| Crystal | Space group | System | Functional | Remark | Result |
|---|---|---|---|---|---|
| Ag5MgSc4 | P4/mmm, tetragonal | (110) slab, t_film = 9.4 Å | DFT-LDA | - | workfunction 3.84 eV |
| Ga3InSe4 | Pmm2, orthorhombic | - | r2SCAN+D3(BJ) | - | theoretical maximum gap around the Fermi energy 0.790 eV; theoretical energy gap between occupied and unoccupied states 0.790 eV |
| CuFePdPt | I-4m2, tetragonal | Co_Pd, sublattice concentration 1/8 | r2SCAN+rVV10 | doubtful: it includes the strain energy of another functional's geometry | energy of substitution 0.49 eV |
| AgS6V3 | R-3, rhombohedral | - | vdW-DF-cx | doubtful: it includes the strain energy of another functional's geometry | formation energy from the elements -0.93 eV per atom |
| MgS2Se2Zn3 | P3m1, trigonal | neutral Zn_i, supercell size: 64 atoms, reference: pure elements | SevenNet-0 (machine-learned potential) | - | ΔE_f 1.62 eV |
| Au2Sb | P63/mmc, hexagonal | (11-20) slab, t_film = 6.2 Å | r2SCAN+SOC | doubtful: it includes the strain energy of another functional's geometry | surface formation energy 0.77 J/m2 |
| Cu3Zr | P63/mmc, hexagonal | (0001) slab, t_film = 4.2 Å | r2SCAN+SOC | - | theoretical bandgap 0.00 eV |
| GePtZr | Pnma, orthorhombic | (010) slab, t_film = 4.0 Å | GGA-PBEsol | doubtful | density of states within about 0.2 eV of the Fermi energy 0.637 states/eV per atom |
| CuInNi4 | F-43m, cubic | neutral N_i, supercell of 24 atoms | r²SCAN | not the ground state; doubtful | largest atomic shift in the host crystal 0.750 Å |
| HgLaPd2Rh2 | Imm2, orthorhombic | - | r²SCAN | - | cell volume per atom 18.3 Å^3/atom |
| Ti4Ir3 | P-1 | - | GGA-PBEsol | - | K_0 225 GPa |
| Ga2Ni3Sc | P63/mmc, hexagonal | (10-10) slab, t_film = 7.0 Å | r2SCAN+rVV10 | - | surface formation energy 2.29 J/m2 |